DFT results

formula, system, method, remark, "core-level C 1s binding-energy shift (relative to C bonded to 3 H and N in gaseous Zr(NMe2)4, a mean over 8 such atoms) [eV]", "initial-state part of the C 1s shift (relative to C bonded to 3 H and N in gaseous Zr(NMe2)4, a mean over 8 such atoms) [eV]", "final-state (screening) part of the C 1s shift (relative to C bonded to 3 H and N in gaseous Zr(NMe2)4, a mean over 8 such atoms) [eV]"
α-cristobalite-type SiO2(101) with a surface fluorine concentration of 4.9 × 10¹⁸ atoms m⁻², "C atom (in C2H6N; bonded to 3 H and N; one of 2 alike) of reacted Zr(NMe2)4 (split into C6H18FN3Zr (with F from the slab, on O and Si) and C2H6N (on Si)), coverage 0.61 per nm²", r²SCAN ΔSCF on r²SCAN+rVV10 geometries, not checked against measurements; other products may be lower, 0.91, 1.52, -0.61